First-principles data

A C atom (in C7H10Pt; bonded to H, 2 C and Pt) of reacted Pt(MeCp)Me3 (split into C7H10Pt (on Co) and 2 × CH3 (on Co)) on bare (0001)-oriented cobalt surface (adsorbed at a surface density of 1.19 × 10¹⁴ per cm²) was studied in RPBE ΔSCF on r2SCAN+rVV10 geometries (remark: not checked against measurements; other products may be lower), where its core-level C 1s binding-energy shift (relative to C bonded to H, 2 C and Pt in gaseous Pt(MeCp)Me3, C-C 1.43 Å, C-Pt 2.33 Å, after adding the adsorbate-free surface's work function) equals -0.94 eV.

A C atom (in C4H12N2Ti; bonded to 3 H and N; one of 4 alike) of the adsorbed product of the step O-H* + O-Ti(NMe2)3* → (O)2Ti(NMe2)2* + HNMe2 (earlier: Ti(NMe2)4 binds at O-H and loses NMe2 as HNMe2) on hydroxylated anatase TiO2(001), with 4.7 terminal OH per nm² (coverage 0.78 per nm²) was studied in r2SCAN ΔSCF on r2SCAN+rVV10 geometries (remark: not checked against measurements; the real surface's full reconstruction is left out; the product may have lower forms), where its shift of the C 1s binding energy relative to C bonded to 3 H and N in gaseous Ti(NMe2)4, mean over 8 alike atoms equals 0.14 eV, its initial-state part of the C 1s shift (relative to C bonded to 3 H and N in gaseous Ti(NMe2)4, a mean over 8 such atoms) equals 1.14 eV and its final-state (screening) part of the C 1s shift (relative to C bonded to 3 H and N in gaseous Ti(NMe2)4, a mean over 8 such atoms) equals -1.00 eV.